compound, symmetry, method, result, lab value
argutite (germania), -, DD-r2SCANH with spin-orbit coupling, calculated electronic band gap 5.08 eV, "optical gap = 5.35 eV (rutile, direct-allowed transition)"
Rb2Mo3O10, C2/c, HSE, calculated electronic band gap 4.91 eV, -
Ir3Mn, P6_3/mmc, r²SCAN, theoretical density 18.88 g/cm3; E_hull (compound itself excluded from the hull) 54 meV/atom; cohesive energy (E_coh) 6.35 eV per atom; N(E_F) 0.95 per eV per atom, -
aluminium oxyfluoride, Pnma, diffusion Monte Carlo on cohesion (with LDA's fixed nodes), cohesive energy E_coh from diffusion quantum Monte Carlo 5.975 eV per atom, -
Ba2N2Zn, I4/mmm, r²SCAN, formation energy from the elements -0.61 eV per atom, -
SbTi3, I4/mcm, "PBEsol+DMFT at 600 K with a fixed double counting, paramagnetic", "energy gap from paramagnetic DMFT 0.0 eV; m*/m_band (DMFT) 1.25; γ_DMFT per f.u. 15.0 mJ/(mol K²); largest instantaneous local magnetic moment along one axis from DMFT 1.69 Bohr magnetons; max. long-lived local moment m_z (DMFT, PM phase) 0.22 Bohr magnetons", "SbTi3 (A15, Pm-3n): band gap = 0 eV (a metal, no gap)"
In2SiS3, P-1, HSE, calculated electronic band gap 2.18 eV, -
HfTiC2, R-3m, r²SCAN, formation energy from the elements -0.99 eV per atom, -
In2O5Pb(110) surface, Cmcm, r2SCAN+rVV10, ionization potential (IP) 6.65 eV, -
AlTiZr, P6_3/mmc, r²SCAN, theoretical density 4.96 g/cm3; E_hull (compound itself excluded from the hull) 35 meV/atom; cohesive energy (E_coh) 5.02 eV per atom; N(E_F) 0.93 per eV per atom, -
BrCu6I5(11-20) surface, P3m1, r2SCAN+rVV10, specific surface energy 0.28 J m-2, -
CaGa2Li3(20-1) surface, C2/m, r²SCAN, electron work function 2.72 eV, -
Mg2P4SiSn, I-4, G₀W₀@HSE06, minimum direct energy gap E_g from HSE06-based G₀W₀ 2.77 eV; E_g^dir − E_g (HSE06+G0W0) 0.00 eV, -
IrO6Y2, P2_1/c, r²SCAN, average volume per atom 13.0 Å³ per atom, -
Bi2O21S6, P-1, r2SCAN+rVV10, theoretical density 4.16 g/cm3; E_hull (compound itself excluded from the hull) -39 meV/atom; cohesive energy (E_coh) 4.29 eV per atom, -
glaucochroite (CaMnO4Si), -, r2SCAN+U, theoretical density 3.47 g/cm3, "density = 3.4 g/cm³ (glaucochroite, orthorhombic)"
CaMg3(CO3)4, R32, HSE, calculated lowest direct bandgap 7.04 eV, -
AlInN2, Pmc2_1, HSE, calculated lowest direct bandgap 2.51 eV, "Al0.5In0.5N (alloy, wurtzite, P63mc): optical gap = 2.56 eV (film, sputtered on sapphire, degenerate n-type 10^20-10^21 cm-3, Burstein-Moss shifted)"
Ba2O3Rb2, C2/m, HSE, calculated lowest direct bandgap 2.48 eV, -
double perovskite O6OsSr2Y, -, r²SCAN, magnetic moment 0.00 μB per atom, -
Al2CaS2Se2, Cccm, r²SCAN, shear modulus μ 22 GPa; E-modulus 56 GPa, -
Re2S3Se, P-1, r²SCAN, formation energy from the elements -0.62 eV per atom, -
orthorhombic Sb2Se3, Pnma, "diffusion Monte Carlo on cohesion (with LDA's fixed nodes, against r2SCAN+rVV10)", diffusion Monte Carlo correction to the cohesive energy -0.21 eV per atom, -
Y2Si2O7, P21/m, HSE, magnetic moment 0.00 μB per atom, -
Li2Se4SiSr, I-42m, r2SCAN+rVV10, magnetic moment 0.00 μB per atom, -
S2Sb2Te, C2/m, rev-vdW-DF2, theoretical density 5.20 g/cm3; E_hull (compound itself excluded from the hull) 38 meV/atom, -
Ag2CdO4Si, I-4, HSE, calculated lowest direct bandgap 2.22 eV, -
Ba6N3Br2F, P-3m1, r²SCAN, K_0 45 GPa, -
O3P4S6(12-1) surface, P2_1/m, r2SCAN+D4, specific surface energy 0.14 J m-2, -
AlCu4Zn, C2/m, r²SCAN, theoretical density 7.85 g/cm3; E_hull (compound itself excluded from the hull) 25 meV/atom; cohesive energy (E_coh) 3.59 eV per atom; N(E_F) 0.26 per eV per atom, -
AsCrO5Zn, C2/c, the RPA on the spins' coupling (on r2SCAN+U's orbitals), energy of antiparallel relative to parallel spins in the random phase approximation -17 meV per magnetic atom; single-anion-mediated magnetic coupling from the RPA -8.6 meV, -
CaO3, Aea2, r²SCAN, average volume per atom 12.1 Å³ per atom, -